Computed values

Formula & Symmetry & Functional & Remark & Energy of formation [eV/atom] \\
\hline
BaNiSe3 & P6_3/mmc & DFT-LDA & - & -1.0 \\
ScPS & P4/nmm & RPA@r2SCAN & - & -1.6 \\
W3MoC2Si2 & P3m1 & PET-OMat-S (machine-learned potential) & - & 0.0 \\
MgScYAl & F-43m & DFT (PBEsol) & - & -0.3 \\
Ge4SnSe3Te2 & R3m & TM & doubtful: it includes the strain energy of another functional's geometry & -0.2 \\
SrSn4S5 & Immm & r2SCAN meta-GGA & - & -0.8 \\
MgZn2AsClI2 & Pm & PET-OMAD-S+D3(BJ) (machine-learned potential) & - & -0.8 \\
TiRu2 & P-6m2 & HSE06 hybrid DFT & - & -0.1 \\
RbKAlF5 & Pmmm & DFT-LDA & - & -3.5 \\
NbNiCuAl & F-43m & MACE-MPA-0 (machine-learned potential) & - & -0.3 \\
stannite-type Cu2HgGeTe4 & - & r2SCAN meta-GGA & - & -0.1 \\
ordered Mg0.5Cd0.5Pt & I4/mmm & optB88-vdW & - & -0.6 \\